DFT results

Compound	Symmetry	System	Theory	Energy relative to the unstrained cell [meV/atom]	Uniaxial stress, positive in tension [GPa]
CuPt-ordered In2PAs	R3m	+1% uniaxial strain along [0001], other dimensions held	GFN1-xTB (tight binding)	0.821	0.951